First-principles data

formula & space group & system & functional & remark & result \\
\hline
BeB2 & P6/mmm & - & linear response in PBEsol & - & λ_ep 1.00 \\
ScRh3H4 & P-43m & - & r2SCAN & - & atomic volume 9.3 Å³ per atom \\
Ti7C4O4 & P-3m1 & - & r2SCAN+rVV10 & - & atomic volume 10.3 Å³ per atom \\
Ruddlesden–Popper Li2SrTa2O7 & I4/mmm & - & r2SCAN & - & heat of formation -3.05 eV/atom \\
Ti4GaAlN2 & P-6m2 & - & r2SCAN & - & heat of formation -1.31 eV/atom \\
WMo2Se4S2 & P-6m2 & - & HSE06 & - & calculated band gap 1.14 eV \\
BiScN2 & R-3m & - & r2SCAN+rVV10 & - & heat of formation -0.63 eV/atom \\
Ca2(O2)F2 & P-3m1 & gap: HSE06, wavelength: 589, thickness: 500 & an independent-particle absorption spectrum (r2SCAN, shifted to HSE06's gap) & - & calculated absorption onset relative to the band gap 0.05 eV; polarization anisotropy of the absorption onset 0.48 eV; linear absorption coefficient at a wavelength of 589 nm 0.00 per μm; theoretical maximum solar cell efficiency for a film 500 nm thick 0.0 %; n at 589 nm 1.58; birefringence at 589 nm 0.076 \\
TlLuW2O8 & P-3m1 & - & r2SCAN+rVV10 & without LO-TO splitting & ω_max(Γ) 1009 cm^-1 \\
silver metaniobate & R3c & - & r2SCAN, of the electrons alone, at long wavelengths & - & refractive index 2.462; n_max − n_min 0.137 \\
Li2IrN & P6/mmm & - & r2SCAN & - & heat of formation -0.28 eV/atom \\
matlockite (lead chloride fluoride) & P4/nmm & - & r2SCAN & - & r2SCAN electronic dielectric constant 4.29 \\